Crystal & Space group & Case & Method & Electronic DOS in a window of about ±0.2 eV centered on the Fermi energy [states/eV per atom] \\
\hline
WC-type molybdenum phosphide & - & (11$\bar{2}$0) surface, 6.4 Å film & r2SCAN & 0.682 \\
Au$_{4}$Ag intermetallic & No. 12 & - & PBE & 0.274 \\